DFT results

* Cs₂HfF₆ (space group P-3m1): HSEsol calculated band gap 9.53 eV
* VWRh₆B₂ (space group Fm-3m): r2SCAN volume 13.2 Å³/atom
* NaTl₂RhF₆ (space group Fm-3m): HSE06 calculated band gap 3.99 eV
* KSn₂IrS₆ (space group P6₃/mcm): r2SCAN volume 27.5 Å³/atom